Calculated properties

Al(CH3)2Cl adsorbed on Al-terminated Al3Ta(110) precovered with 7.2 Br per nm², 1.4 nm² cell
functional: rev-vdW-DF2
remark: the surface itself rearranges; the layer rearranges into a lower form than its reference; may include a further rebuilding of the surface
net Bader charge on the adsorbate: -0.02 e
work function change on adsorption: -0.24 eV
highest harmonic wavenumber of the adsorbate: 3014 cm-1